DFT results

1. Ba-Mg-Ga compound Ba$_3$MgGa$_3$ (P6$_3$/mmc): r2SCAN meta-GGA (ρλ)_max (worst transport axis) 70.6 ×10⁻¹⁶ Ω m², transport spin polarization P$_t$ -21 %
2. Hf-Mn-Ir compound Hf$_2$MnIr (P4/mmm): r2SCAN meta-GGA unscreened intraband plasma energy 2.83 eV, minimum unscreened ħω_p over polarizations 2.17 eV, lowest plasmon frequency 15.61 eV, solar-weighted absorptance of an optically thick sample 46 %, daylight transmission at 10 nm thickness 21 %, hyperbolic window width 0.00 eV